Calculated properties

formula  system  theory  remark  harmonic wavenumber (intensity-weighted mean) [cm-1]  harmonic wavenumber with D in place of H [cm-1]
amorphous SiO₂ slab bearing 4.1 OH per square nanometer of surface  band of the rock of CH3 bonded to N (the 3rd highest in wavenumber of 4 such; 2 modes per cell) at the reacting site after the step O-H* + SiMe2(NMe2)2 → O-SiMe(NMe2)2* + CH4, simulation cell of 1.5 nm²  r2SCAN+rVV10  such values missed their lab check in r2SCAN+rVV10; one small patch, and a learned potential made the glass; the product may have lower forms  1161  924